Relaxed structures from a DFT study of a free-standing (10-10) film of 6 cation layers cut from wurtzite (P63mc) AlN; 3×2 cell, bare, doped with 1 Sc for Al per 92 Å² cell

They can include metastable forms, forms that only their symmetry keeps from distorting, and reference structures, such as a clean host or a free molecule. Many lattices were held, and may come from another functional. Learned potentials proposed many of the starting structures, and made any amorphous part.

A film (71 Al, 72 N and 1 Sc atoms), relaxed in r2SCAN+rVV10:
144
Lattice="9.3051 0 0 0 9.939 0 0 0 28.5" pbc="T T F"
N 3.097 1.853 6.979
N 6.199 1.853 6.979
N 9.3 1.854 6.979
N 3.097 6.823 6.98
N 6.199 6.823 6.98
N 9.3 6.823 6.98
Al 3.097 0.104 7.183
Al 6.199 0.104 7.183
Al 9.3 0.105 7.183
Al 3.097 5.073 7.184
Al 6.199 5.074 7.184
Al 9.3 5.074 7.183
Al 1.546 2.435 7.746
Al 4.648 2.435 7.746
Al 7.749 2.435 7.746
Al 1.546 7.405 7.746
Al 4.648 7.404 7.746
Al 7.749 7.404 7.747
N 1.546 4.332 7.823
N 4.648 4.332 7.823
N 7.75 4.332 7.823
N 1.546 9.302 7.822
N 4.648 9.301 7.822
N 7.75 9.302 7.823
N 1.546 1.874 9.62
N 4.648 1.874 9.62
N 7.749 1.874 9.62
N 1.546 6.843 9.62
N 4.648 6.843 9.62
N 7.749 6.843 9.621
Al 1.546 4.959 9.658
Al 4.647 4.958 9.658
Al 7.749 4.959 9.658
Al 1.546 9.928 9.658
Al 4.648 9.928 9.658
Al 7.749 9.928 9.658
Al 3.097 2.45 10.498
Al 6.199 2.45 10.499
Al 9.3 2.451 10.499
N 3.096 4.353 10.515
N 6.198 4.354 10.516
N 9.3 4.354 10.516
Al 3.097 7.42 10.499
Al 6.199 7.42 10.5
Al 9.3 7.42 10.5
N 3.097 9.323 10.514
N 6.198 9.323 10.515
N 9.3 9.323 10.515
N 3.097 1.871 12.302
N 6.199 1.871 12.303
N 9.301 1.871 12.303
Al 3.097 4.946 12.312
Al 6.199 4.946 12.312
Al 9.3 4.946 12.312
N 3.097 6.84 12.303
N 6.199 6.84 12.304
N 9.3 6.841 12.304
Al 3.097 9.916 12.311
Al 6.199 9.916 12.311
Al 9.3 9.916 12.311
Al 1.547 2.457 13.194
Al 4.647 2.458 13.194
Al 7.75 2.457 13.195
N 1.546 4.355 13.2
N 4.648 4.355 13.2
N 7.75 4.355 13.201
Al 1.546 7.427 13.195
Al 4.648 7.427 13.194
Al 7.75 7.427 13.196
N 1.546 9.324 13.199
N 4.648 9.324 13.199
N 7.75 9.324 13.2
N 1.548 1.87 14.986
N 4.646 1.87 14.986
N 7.75 1.871 14.989
Al 1.547 4.942 14.994
Al 4.648 4.942 14.994
Al 7.75 4.942 14.996
N 1.547 6.839 14.989
N 4.648 6.839 14.988
N 7.75 6.839 14.99
Al 1.547 9.913 14.992
Al 4.648 9.913 14.991
Al 7.75 9.913 14.993
Al 0 2.462 15.876
Al 3.097 2.459 15.881
Al 6.195 2.462 15.876
N 3.097 4.354 15.887
N 6.198 4.357 15.888
N 9.302 4.357 15.888
Al 3.098 7.431 15.875
Al 6.199 7.43 15.877
Al 9.302 7.43 15.877
N 3.097 9.325 15.884
N 6.199 9.324 15.885
N 9.301 9.324 15.885
N 0.007 1.874 17.667
N 3.098 1.867 17.675
N 6.188 1.874 17.667
Al 3.098 4.934 17.69
Al 6.197 4.931 17.693
Al 9.303 4.931 17.693
N 3.098 6.835 17.67
N 6.2 6.836 17.675
N 9.301 6.835 17.675
Al 3.098 9.908 17.686
Al 6.197 9.911 17.685
Al 9.303 9.912 17.685
Al 7.75 2.465 18.508
Al 1.549 7.433 18.529
Al 4.647 7.433 18.53
Al 7.75 7.448 18.525
Al 1.564 2.477 18.56
Al 4.632 2.478 18.56
N 1.551 4.366 18.579
N 4.644 4.366 18.579
N 7.75 4.353 18.574
N 1.548 9.318 18.565
N 4.647 9.318 18.565
N 7.75 9.333 18.568
N 1.493 1.843 20.349
N 4.703 1.843 20.349
N 7.751 1.845 20.345
Al 1.571 4.905 20.449
Al 4.625 4.905 20.449
Al 7.75 4.932 20.441
N 1.565 6.825 20.378
N 4.631 6.825 20.378
N 7.751 6.818 20.358
Al 1.518 9.901 20.414
Al 4.678 9.901 20.414
Al 7.75 9.887 20.445
Al 6.222 2.612 20.96
Al 9.279 2.613 20.96
Al 6.198 7.548 21.001
Al 9.304 7.548 21.001
Al 3.098 7.619 21.006
N 3.098 4.295 21.246
N 6.197 4.356 21.22
N 9.304 4.357 21.22
N 6.202 9.295 21.218
N 9.299 9.295 21.218
N 3.098 9.389 21.227
Sc 3.098 2.381 21.521

A film (71 Al, 72 N and 1 Sc atoms), relaxed in r2SCAN+rVV10:
144
Lattice="9.3051 0 0 0 9.939 0 0 0 28.3" pbc="T T F"
N 3.091 1.856 7.003
N 6.193 1.856 7.004
N 9.296 1.856 7.002
N 3.092 6.826 7.006
N 6.193 6.826 7.007
N 9.296 6.826 7.005
Al 3.091 0.107 7.209
Al 6.193 0.107 7.209
Al 9.295 0.107 7.209
Al 3.091 5.077 7.209
Al 6.193 5.077 7.209
Al 9.295 5.077 7.209
Al 1.541 2.438 7.771
Al 4.642 2.438 7.77
Al 7.745 2.438 7.769
N 1.541 4.335 7.849
N 4.642 4.335 7.848
N 7.745 4.335 7.848
Al 1.541 7.408 7.773
Al 4.643 7.408 7.774
Al 7.745 7.407 7.773
N 1.541 9.305 7.85
N 4.642 9.305 7.849
N 7.745 9.305 7.849
N 1.541 1.877 9.645
N 4.642 1.878 9.643
N 7.746 1.877 9.643
N 1.541 6.847 9.648
N 4.642 6.847 9.648
N 7.745 6.847 9.647
Al 1.541 4.962 9.684
Al 4.643 4.963 9.684
Al 7.746 4.962 9.684
Al 1.541 9.932 9.685
Al 4.643 9.932 9.684
Al 7.745 9.931 9.684
Al 3.092 2.454 10.525
Al 6.194 2.455 10.518
Al 9.296 2.454 10.524
N 3.092 4.358 10.542
N 6.194 4.358 10.54
N 9.296 4.357 10.543
Al 3.092 7.424 10.528
Al 6.194 7.424 10.526
Al 9.296 7.424 10.528
N 3.092 9.327 10.543
N 6.194 9.326 10.541
N 9.295 9.327 10.544
N 3.092 1.876 12.329
N 6.194 1.875 12.318
N 9.296 1.876 12.329
Al 3.092 4.95 12.34
Al 6.194 4.952 12.337
Al 9.296 4.951 12.34
N 3.092 6.845 12.333
N 6.194 6.846 12.331
N 9.296 6.845 12.333
Al 3.093 9.92 12.341
Al 6.194 9.92 12.338
Al 9.295 9.92 12.341
Al 1.541 2.462 13.222
Al 4.648 2.463 13.213
Al 7.739 2.463 13.213
N 1.541 4.359 13.23
N 4.644 4.361 13.227
N 7.744 4.361 13.227
Al 1.541 7.432 13.226
Al 4.644 7.431 13.225
Al 7.744 7.431 13.225
N 1.541 9.331 13.231
N 4.644 9.328 13.23
N 7.743 9.328 13.23
N 1.542 1.88 15.021
N 4.655 1.877 14.999
N 7.733 1.877 14.998
Al 1.542 4.946 15.024
Al 4.646 4.948 15.023
Al 7.742 4.947 15.023
N 1.542 6.842 15.02
N 4.646 6.845 15.02
N 7.743 6.845 15.02
Al 1.542 9.919 15.026
Al 4.645 9.92 15.023
Al 7.743 9.92 15.023
Al 3.112 2.47 15.89
Al 6.194 2.461 15.913
Al 9.276 2.47 15.889
N 3.095 4.368 15.921
N 6.194 4.358 15.919
N 9.294 4.368 15.92
Al 3.093 7.435 15.905
Al 6.194 7.44 15.911
Al 9.296 7.435 15.905
N 3.093 9.324 15.913
N 6.194 9.337 15.928
N 9.296 9.324 15.913
N 3.202 1.836 17.645
N 9.185 1.835 17.644
N 6.194 1.878 17.723
Al 6.194 4.941 17.72
Al 3.092 4.964 17.724
Al 9.296 4.965 17.724
N 6.194 6.841 17.704
N 3.091 6.875 17.712
N 9.297 6.875 17.712
Al 3.121 9.893 17.716
Al 6.194 9.915 17.738
Al 9.267 9.893 17.716
Al 4.658 2.486 18.58
Al 7.73 2.486 18.578
N 1.542 4.438 18.615
N 4.641 4.371 18.607
N 7.747 4.371 18.606
Al 4.651 7.447 18.574
Al 7.737 7.447 18.573
Al 1.542 7.484 18.585
N 4.652 9.325 18.626
N 7.736 9.325 18.626
N 1.541 9.415 18.648
Sc 1.541 2.37 18.669
N 4.621 1.851 20.432
N 7.767 1.851 20.432
N 1.542 6.831 20.409
N 4.658 6.81 20.402
N 7.731 6.811 20.401
Al 1.542 4.938 20.486
Al 4.652 4.92 20.476
Al 7.736 4.92 20.475
Al 4.635 9.884 20.501
Al 7.753 9.884 20.501
Al 1.542 9.867 20.619
N 1.542 1.807 20.743
Al 6.194 7.569 21.049
Al 6.194 2.571 21.052
Al 3.106 7.523 21.062
Al 9.282 7.523 21.062
Al 3.113 2.606 21.188
Al 9.275 2.606 21.187
N 6.194 4.321 21.249
N 3.098 4.368 21.262
N 9.29 4.368 21.261
N 3.116 9.263 21.297
N 6.194 9.318 21.263
N 9.273 9.262 21.298

A film (71 Al, 72 N and 1 Sc atoms), relaxed in r2SCAN+rVV10:
144
Lattice="9.3051 0 0 0 9.939 0 0 0 28.3" pbc="T T F"
N 3.1 1.857 6.98
N 6.203 1.857 6.98
N 9.304 1.856 6.981
N 3.1 6.824 6.979
N 6.203 6.824 6.979
N 9.304 6.824 6.98
Al 3.1 0.107 7.179
Al 6.203 0.107 7.179
Al 9.304 0.106 7.183
Al 3.1 5.075 7.185
Al 6.203 5.075 7.185
Al 9.304 5.075 7.186
Al 1.55 2.437 7.749
Al 4.651 2.438 7.746
Al 7.753 2.437 7.748
Al 1.55 7.406 7.746
Al 4.651 7.406 7.744
Al 7.753 7.406 7.746
N 1.549 4.334 7.826
N 4.651 4.334 7.824
N 7.753 4.334 7.826
N 1.55 9.304 7.821
N 4.651 9.304 7.815
N 7.753 9.304 7.82
N 1.55 1.877 9.623
N 4.652 1.878 9.62
N 7.753 1.877 9.623
N 1.55 6.847 9.622
N 4.652 6.846 9.618
N 7.753 6.847 9.622
Al 4.652 9.932 9.649
Al 1.549 4.962 9.661
Al 4.652 4.962 9.659
Al 7.754 4.962 9.661
Al 1.55 9.931 9.656
Al 7.753 9.931 9.656
Al 3.101 2.455 10.501
Al 6.202 2.455 10.501
Al 9.304 2.454 10.503
N 3.101 4.357 10.518
N 6.202 4.357 10.518
N 9.304 4.357 10.521
Al 3.102 7.423 10.499
Al 6.201 7.423 10.499
Al 9.304 7.424 10.502
N 3.105 9.327 10.508
N 6.198 9.327 10.508
N 9.304 9.327 10.512
N 3.103 1.877 12.306
N 6.2 1.877 12.306
N 9.304 1.874 12.308
Al 3.102 4.95 12.315
Al 6.201 4.95 12.316
Al 9.304 4.951 12.318
N 3.104 6.843 12.303
N 6.2 6.843 12.303
N 9.304 6.847 12.309
Al -0.001 9.918 12.309
Al 3.109 9.922 12.303
Al 6.194 9.922 12.303
Al 1.551 2.462 13.198
Al 4.652 2.462 13.203
Al 7.752 2.462 13.199
N 1.551 4.358 13.204
N 4.652 4.36 13.209
N 7.752 4.358 13.205
Al 1.555 7.433 13.195
Al 4.652 7.43 13.2
Al 7.748 7.433 13.195
N 1.564 9.33 13.179
N 4.652 9.33 13.206
N 7.74 9.33 13.179
N 1.548 1.88 14.998
N 4.652 1.873 15
N 7.755 1.88 14.998
Al 1.559 4.948 14.998
Al 4.652 4.948 15.004
Al 7.745 4.948 14.998
N 1.564 6.838 14.989
N 4.652 6.848 14.997
N 7.739 6.838 14.989
Al 1.561 9.917 14.968
Al 4.652 9.916 15.003
Al 7.742 9.917 14.968
N -0.001 9.287 15.755
Al -0.001 2.497 15.883
Al 3.101 2.463 15.892
Al 6.202 2.463 15.892
N -0.001 4.393 15.893
N 3.103 4.357 15.9
N 6.2 4.357 15.9
Al -0.001 7.415 15.854
Al 3.103 7.437 15.891
Al 6.201 7.437 15.891
N 3.098 9.336 15.906
N 6.205 9.336 15.906
N 3.099 1.88 17.695
N 6.205 1.88 17.695
N -0.001 1.995 17.697
Al 3.112 4.941 17.703
Al 6.191 4.941 17.703
Al 9.304 4.957 17.708
N 3.116 6.833 17.683
N 6.187 6.833 17.683
N 9.304 6.897 17.696
Sc -0.001 9.853 17.731
Al 3.129 9.911 17.723
Al 6.174 9.911 17.723
Al 1.561 2.521 18.561
Al 4.652 2.477 18.56
Al 7.742 2.521 18.561
N 1.558 4.405 18.599
N 4.652 4.359 18.596
N 7.745 4.406 18.599
Al 1.586 7.413 18.58
Al 7.717 7.412 18.58
Al 4.651 7.453 18.558
N 4.652 9.336 18.62
N 1.685 9.274 18.688
N 7.618 9.274 18.688
N 4.652 1.849 20.397
N 1.558 1.855 20.391
N 7.746 1.855 20.391
N 1.554 6.821 20.422
N 4.652 6.831 20.395
N 7.749 6.821 20.422
Al 1.552 4.929 20.486
Al 4.652 4.929 20.469
Al 7.751 4.928 20.486
Al 1.584 9.895 20.517
Al 4.652 9.892 20.51
Al 7.719 9.895 20.517
Al -0.001 2.583 21.03
Al 3.105 2.595 21.042
Al 6.198 2.595 21.042
Al -0.001 7.577 21.035
Al 3.106 7.574 21.058
Al 6.197 7.574 21.058
N 3.105 4.344 21.242
N 6.198 4.343 21.242
N 9.304 4.331 21.234
N -0.001 9.33 21.232
N 3.116 9.318 21.321
N 6.187 9.318 21.321

A film (71 Al, 72 N and 1 Sc atoms), relaxed in r2SCAN+rVV10:
144
Lattice="9.3051 0 0 0 9.939 0 0 0 28.3" pbc="T T F"
N 3.098 1.858 7.016
N 6.201 1.858 7.016
N 9.302 1.858 7.017
N 3.097 6.827 7.006
N 6.203 6.827 7.005
N 9.302 6.826 7.009
Al 3.098 0.109 7.219
Al 6.202 0.109 7.218
Al 9.302 0.109 7.22
Al 3.098 5.078 7.216
Al 6.201 5.078 7.216
Al 9.302 5.077 7.219
Al 1.548 2.44 7.785
Al 4.65 2.44 7.781
Al 7.751 2.44 7.785
Al 1.547 7.408 7.777
Al 4.65 7.409 7.768
Al 7.752 7.408 7.776
N 1.548 4.337 7.86
N 4.65 4.337 7.854
N 7.751 4.337 7.859
N 1.548 9.306 7.86
N 4.65 9.306 7.855
N 7.752 9.306 7.859
N 4.65 6.848 9.636
N 1.548 1.88 9.66
N 4.65 1.88 9.656
N 7.752 1.879 9.66
Al 1.549 4.963 9.695
Al 4.65 4.964 9.689
Al 7.751 4.963 9.695
N 1.548 6.849 9.651
N 7.752 6.849 9.651
Al 1.547 9.934 9.696
Al 4.65 9.936 9.691
Al 7.752 9.934 9.696
Al 3.1 2.456 10.538
Al 6.199 2.456 10.538
Al 9.302 2.456 10.54
Al 3.105 7.427 10.519
Al 6.195 7.427 10.519
Al 9.302 7.425 10.533
N 3.101 4.358 10.551
N 6.199 4.358 10.551
N 9.302 4.361 10.554
N 3.1 9.33 10.551
N 6.2 9.33 10.551
N 9.302 9.328 10.556
N 3.103 1.877 12.344
N 6.197 1.877 12.344
N 9.302 1.874 12.345
Al 3.103 4.955 12.347
Al 6.197 4.955 12.346
N 3.114 6.848 12.313
N 6.186 6.848 12.313
N 9.303 6.853 12.344
Al 9.302 4.955 12.352
Al 3.103 9.922 12.351
Al 6.197 9.922 12.351
Al 9.303 9.92 12.355
Al 1.55 2.464 13.231
Al 4.65 2.466 13.242
Al 7.75 2.465 13.231
N 1.55 4.355 13.231
N 4.65 4.366 13.249
N 7.75 4.355 13.231
Al 1.574 7.435 13.209
Al 4.65 7.429 13.234
Al 7.726 7.435 13.209
N 1.552 9.337 13.247
N 4.65 9.329 13.246
N 7.748 9.337 13.247
Al 1.555 0.011 15.04
Al 7.744 0.012 15.04
N 1.553 1.91 15.036
N 4.65 1.875 15.036
N 7.746 1.91 15.036
Al 1.581 4.926 15.026
Al 7.718 4.926 15.026
Al 4.65 4.954 15.047
N 1.674 6.801 14.96
N 4.65 6.849 15.036
N 7.625 6.801 14.96
Al 4.65 9.919 15.041
Al 3.107 2.468 15.937
Al 6.192 2.468 15.937
Al 9.302 2.487 15.936
Al 3.124 7.442 15.929
Al 6.175 7.442 15.929
N 3.097 9.339 15.941
N 6.202 9.339 15.941
N 9.302 9.441 15.945
N 3.111 4.354 15.952
N 6.188 4.354 15.953
N 9.302 4.422 15.951
Sc 9.302 7.37 15.952
N 3.102 1.872 17.734
N 6.198 1.872 17.734
N 9.302 1.905 17.743
N 3.094 6.85 17.739
N 6.205 6.85 17.739
Al 9.302 0 17.764
Al 3.1 4.942 17.755
Al 6.2 4.942 17.755
Al 9.302 4.92 17.807
Al 3.1 9.909 17.751
Al 6.2 9.909 17.751
N 9.302 6.8 17.924
Al 1.558 2.478 18.604
Al 4.65 2.484 18.595
Al 7.742 2.478 18.604
N 4.65 4.37 18.641
Al 4.65 7.446 18.607
N 1.549 9.34 18.64
N 4.65 9.33 18.633
N 7.75 9.34 18.64
N 1.565 4.356 18.653
N 7.735 4.356 18.653
Al 1.565 7.451 18.657
Al 7.734 7.45 18.657
N 1.548 1.85 20.437
N 7.751 1.85 20.437
N 4.65 1.852 20.425
N 4.65 6.823 20.449
Al 1.557 4.923 20.531
Al 4.65 4.92 20.522
Al 7.743 4.923 20.531
N 1.568 6.821 20.489
N 7.732 6.821 20.489
Al 1.548 9.894 20.517
Al 4.65 9.898 20.504
Al 7.751 9.894 20.517
Al 3.101 2.586 21.078
Al 6.198 2.585 21.078
Al 9.302 2.594 21.072
Al 3.111 7.571 21.112
Al 6.188 7.571 21.112
Al 9.302 7.554 21.094
N 3.105 4.332 21.295
N 6.195 4.332 21.295
N 9.303 4.342 21.281
N 3.103 9.323 21.285
N 6.196 9.323 21.285
N 9.302 9.307 21.279
